- L21 InAu2Lu: AM05 density of states within about 0.4 eV of the Fermi level 0.371 states/eV per atom